compound  case  theory  remark  H–H bond length in the adsorbate [Å]
H2 on the Si-precovered (14.5 atoms nm⁻²), Si-terminated tetragonal WSi2(112) surface  1.24 nm² surface supercell  rev-vdW-DF2  the surface itself rearranges; the layer rearranges into a lower form than its reference; an adsorbed state may be short-lived; the search may have missed a lower arrangement of the layer  0.75
H2 adsorbed on the (0001) surface of ruthenium precovered with 1.9 cod per nm²  1.59 nm² cell, cod: 1,5-cyclooctadiene  rev-vdW-DF2  an adsorbed state may be short-lived; only a state on top of the layer, and a chemisorbed one may have been missed  0.76